First-principles data

Crystal; Space group; Case; experiment; Functional; Remark; Result
BaSi; -; film with its surfaces parallel to the (100) planes, about 8 Å thick, with Sr for the outermost Ba; -; GGA-PBEsol; -; density of electronic states g(E) within roughly 0.2 eV on either side of the Fermi level 0.758 states/eV per atom
Al5InP4As2; Cm; -; -; GGA-PBE; -; E_form -0.53 eV/atom
Be4CuCd; F-43m; -; -; WC; doubtful; density of electronic states g(E) within roughly 0.4 eV on either side of the Fermi level 0.146 states/eV per atom
PbS; -; film with its surfaces parallel to the (001) planes, about 12 Å thick; -; rVV10; -; E_vac − E_VBM 4.43 eV
ordered Sn0.375Ge0.625; R3; Si at the Ge position (next to 4 Ge), 1 in 20; -; r²SCAN; -; density of electronic states g(E) within roughly 0.4 eV on either side of the Fermi level 0.294 states/eV per atom
zinc blende HgTe; -; (110) slab, 14.0 Å film; HgTe (F-43m): electron affinity 5.5 eV; GGA-PBE; -; E_vac − E_CBM 4.48 eV
SbTaSe4; Cm; two-dimensional structure, 3 layers; -; PBE+D3(BJ); -; density of electronic states g(E) within roughly 0.2 eV on either side of the Fermi level 0.309 states/eV per atom
rutile GeO2; P42/mnm; (110) slab, 15.9 Å film; -; r²SCAN; -; E_vac − E_VBM 8.18 eV
TaSiC2; P63mc; In at the Si position, 1 in 8; -; rSCAN; -; density of electronic states g(E) within roughly 0.4 eV on either side of the Fermi level 0.294 states/eV per atom
B2 LiHg; -; Ag at the Hg position, 1 in 16; -; LDA; -; density of electronic states g(E) within roughly 0.4 eV on either side of the Fermi level 0.307 states/eV per atom
Sr6AlGaN6; P-6; neutral vacancy on the N sublattice (next to 1 Ga), 28-atom cell, from the pure elements; -; r²SCAN+rVV10; -; defect formation energy 1.78 eV
Nowotny–Juza LiCdAs; -; (110) slab, 4.5 Å film; -; GGA-PBE; -; E_vac − E_VBM 4.31 eV
ordered CdSe0.5Te0.5; P3m1; (11-20) slab, 8.9 Å film; -; LDA; -; E_vac − E_CBM 4.17 eV
P2O5; Fdd2; neutral vacancy on the O sublattice (site 3 of 3), 42-atom cell; -; GGA-PBEsol; -; "average nearest-neighbor outward relaxation at the defect site -0.254 Å; largest host-atom relaxation distance 0.362 Å"
Pd6Te5Se; R32; -; -; GGA-PBE; -; calculated VBM–CBM gap 0.00 eV
H4NBr; P-43m; -; -; TPSS; -; calculated VBM–CBM gap 4.50 eV